{"formula": "Ca6AgAu", "sg": "I4/mmm", "xc": "DFT (r2SCAN)", "electrons per atom (filled shells, Ag 4d)": 9.9, "band centre from the Fermi level (filled shells, Ag 4d) [eV]": -5.09, "electrons per atom (filled shells, Au 5d)": 9.9, "band centre from the Fermi level (filled shells, Au 5d) [eV]": -4.60}
{"formula": "CsGdZnS3", "sg": "Cmcm", "xc": "r2SCAN+rVV10", "electrons per atom (filled shells, Cs 5p)": 6.0, "band centre from the valence band top (filled shells, Cs 5p) [eV]": -7.46, "electrons per atom (filled shells, Gd 5d)": 1.9, "electrons per atom (filled shells, Gd 4f)": 7.1, "band centre from the valence band top (filled shells, Gd 4f) [eV]": -3.76, "electrons per atom (filled shells, Zn 3d)": 10}
{"formula": "C8H7IO3", "sg": "P-1", "xc": "r2SCAN+rVV10", "electrons per atom (filled shells, C 2p)": 2.7, "band centre from the valence band top (filled shells, C 2p) [eV]": -4.88, "electrons per atom (filled shells, H 1s)": 0.6, "band centre from the valence band top (filled shells, H 1s) [eV]": -6.02, "electrons per atom (filled shells, O 2p)": 4.6, "band centre from the valence band top (filled shells, O 2p) [eV]": -4.47}
{"formula": "Fr2NiBr5", "sg": "I4mm", "xc": "r2SCAN+U+rVV10", "electrons per atom (filled shells, Ni 3d)": 8.3, "band centre from the valence band top (filled shells, Ni 3d) [eV]": -3.49, "electrons per atom (filled shells, Br 4p)": 5.5, "band centre from the valence band top (filled shells, Br 4p) [eV]": -1.43}
{"formula": "Ca2Rh4Sn3", "sg": "Cmce", "xc": "DFT (r2SCAN)", "electrons per atom (filled shells, Rh 4d)": 8.6, "band centre from the Fermi level (filled shells, Rh 4d) [eV]": -2.18, "electrons per atom (filled shells, Sn 5s)": 1.4, "band centre from the Fermi level (filled shells, Sn 5s) [eV]": -8.03, "electrons per atom (filled shells, Sn 5p)": 2.8, "band centre from the Fermi level (filled shells, Sn 5p) [eV]": -3.31}
{"formula": "antimony trioxide", "sg": "Fd-3m", "xc": "r2SCAN+rVV10", "electrons per atom (filled shells, Sb 5s)": 1.5, "band centre from the valence band top (filled shells, Sb 5s) [eV]": -5.56, "electrons per atom (filled shells, Sb 5p)": 1.6, "band centre from the valence band top (filled shells, Sb 5p) [eV]": -2.91, "electrons per atom (filled shells, O 2p)": 5.0, "band centre from the valence band top (filled shells, O 2p) [eV]": -2.59}
{"formula": "CH6Br3HgP", "sg": "P1", "xc": "r2SCAN+rVV10", "electrons per atom (filled shells, Br 4p)": 5.6, "band centre from the valence band top (filled shells, Br 4p) [eV]": -1.08}
{"formula": "Pd3SbO8", "sg": "R-3m", "xc": "DFT (r2SCAN)", "electrons per atom (filled shells, O 2p)": 4.8, "band centre from the Fermi level (filled shells, O 2p) [eV]": -4.76}